DFT results

r2SCAN meta-GGA predicts that Bi substituting for Ta in Cs2TaClBr5 [I4mm] (1 in 4) has an a of 7.724 Å, a unit-cell parameter c of 10.85 Å, an avg. dopant–NN distance (6 neighbors) of 2.840 Å and an atomic volume change ΔΩ/Ω0 of 3.060 %.

PET-OMAD-S (machine-learned potential) gives Ge replacing Al (next to 2 P and 2 Sb) in Al2 Ga4 P3 Sb3 [No. 8] (1/6 substitution) a substitution energy E_sub of 1.0 eV.

DFT (PBEsol) gives a neutral C interstitial in RhCo3 [P63/mmc] (24-atom cell) an average DOS within approximately ±0.4 eV of the Fermi level of 1.137 states/eV per atom, a spin polarization near the Fermi level of -17.61 % and a highest spin moment of any atom of 1.715 μB.

HISS predicts that Pb replacing Na in ordered Cs1.5Na1.5As [No. 166] (1/12 substitution) (remark: doubtful: the cell's symmetry or starting geometry may have kept it from a lower structure) has a total magnetic moment per cell of 3 μB and a highest spin moment of any atom of 0.443 μB.

HISS gives the (11-20) facet of C3 Nb1 Ta2 W1 [No. 160] (7.7 Å thick layer) (remark: doubtful: it includes the strain energy of another functional's geometry) a surface energy per unit area of 3.6 J/m^2.

vdW-DF-C09 predicts that Cu2 Pt3 [No. 164] has an average DOS within approximately ±0.4 eV of the Fermi level of 0.846 states/eV per atom.

MS0 predicts that a neutral O interstitial in SrLaPt2P2 [P63/mmc] (36-atom cell) has an average DOS within approximately ±0.4 eV of the Fermi level of 0.291 states/eV per atom.

DFT-LDA predicts that a neutral F vacancy (next to 1 Al) in artroeite (H2PbAlO2F3) (36-atom supercell, referenced to the pure elements) (remark: doubtful: it includes the strain energy of another functional's geometry) has an E_form of 6.1 eV.

PET-MAD-S 1.6 (machine-learned potential) predicts that the (010) facet of Al1 Nb1 Ru3 Ti1 [No. 38] (6.4 Å thick layer) has a surface energy per unit area of 2.7 J/m^2.

DFT (PBEsol) gives Te substituting for Cl (site 1 of 2) in Ag2PbSnCl6 [R3] (1 in 24) (remark: doubtful) a substitution energy E_sub of 2.0 eV.

r2SCAN meta-GGA predicts that CoNi5Al9 [R3] has an average DOS within approximately ±0.4 eV of the Fermi level of 0.324 states/eV per atom and an enthalpy of mixing ΔH_mix from the P-3m1 end members Co2Al3 and Ni2Al3 of -5.361 meV atom⁻¹.

HSE06 hybrid DFT predicts that Au2 Ga1 Sr1 Zn1 [No. 119] has an average DOS within approximately ±0.4 eV of the Fermi level of 0.406 states/eV per atom.

GAM gives Bi1 Sb1 Sc8 Te6 [No. 71] an average DOS within approximately ±0.4 eV of the Fermi level of 0.688 states/eV per atom.

HLE16 gives the (010) surface of Cd4HgS3Se2 [R3m] (6.3 Å film) an E_vac − E_CBM of 4.9 eV.

MACE-MPA-0+D3(BJ) (machine-learned potential) gives a neutral Cs-on-Rb antisite defect in ordered Cs0.5Rb0.5C [No. 62] (32-atom supercell, referenced to the pure elements) an E_form of 0.2 eV.

HISS gives Bi replacing Te in a sheet of O7 Se1 Te2 (1/8 substitution) a calculated largest gap near EF of 3.424 eV, a calculated E_gap (HOMO-LUMO) of 1.756 eV, a total magnetic moment per cell of 1 μB and a highest spin moment of any atom of 0.156 μB.

DFT-LDA predicts that Pb replacing Nb in A15 Nb3Au (1/24 substitution) has an average DOS within approximately ±0.4 eV of the Fermi level of 1.087 states/eV per atom.

HSE06 hybrid DFT predicts that Pb replacing Nb in niobium diboride [No. 164] (1/18 substitution) has an average DOS within approximately ±0.4 eV of the Fermi level of 0.283 states/eV per atom.

SevenNet-0 (machine-learned potential) gives Zr replacing U in C15 UIr2 (1/8 substitution) a substitution energy E_sub of -0.6 eV.

DFT-LDA predicts that an ultrathin sheet of Ba1 F12 Rh2 [No. 2] (2-layer stack) has a highest spin moment of any atom of 1.073 μB.

r²SCAN+rVV10 predicts that Mo3 Se12 Sn1 Zr2 [No. 149] (remark: doubtful: it includes the strain energy of another functional's geometry) has an enthalpy of mixing ΔH_mix from the P-31c end members ZrSn2Se6 and ZrMo2Se6 of 23.12 meV atom⁻¹.

GAM predicts that Rb1 Sc1 Te2 [No. 194] has a calculated electronic band gap of 0.9 eV.

DFT (PBEsol) predicts that Ge replacing Ga in Ag1 Ga1 Se4 Zn2 [No. 6] (1/4 substitution) has a calculated largest gap near EF of 0.615 eV and a calculated E_gap (HOMO-LUMO) of 0.000 eV.

PET-OMAD-S (machine-learned potential) predicts that TiTaPtAl3 [Amm2] has a formation energy per atom of -0.5 eV per atom.

r2SCAN meta-GGA predicts that Fe1 Re4 Si3 [No. 140] has a density of 13.98 g/cm3, a mean NN distance of 2.449 Å, an a of 9.401 Å, a unit-cell parameter c of 4.757 Å and a mean bond length at the Fe site for 6-fold coordination of 2.446 Å.

HSE06 hybrid DFT predicts that the (101) surface of NbPt3Al2 [P4/mmm] (8.2 Å film) has a calculated electronic band gap of 0.0 eV.

HSE06 hybrid DFT gives C1 Mo1 Ti1 [No. 160] (remark: doubtful: it includes the strain energy of another functional's geometry) a formation energy per atom of -0.5 eV per atom.

r2SCAN meta-GGA predicts that a neutral Pd vacancy (site 4 of 5) in Al1 Nb1 Pd14 [No. 123] (32-site supercell) has an average DOS within approximately ±0.4 eV of the Fermi level of 0.865 states/eV per atom.

MACE-MPA-0 (machine-learned potential) predicts that Ag6 Cs1 Rb1 S3 Te1 [No. 8] has a formation energy per atom of -0.4 eV per atom.

r²SCAN+rVV10 gives S2 Sn1 Zn1 [No. 186] a formation energy per atom of -0.7 eV per atom.

MACE-MPA-0 (machine-learned potential) gives Ta replacing Zn in sphalerite (zinc(II) sulfide) (1/27 substitution) a substitution energy E_sub of 2.1 eV.

r2SCAN meta-GGA predicts that Mg replacing W in hexagonal tungsten disilicide [No. 180] (1/9 substitution) has a substitution energy E_sub of 2.5 eV.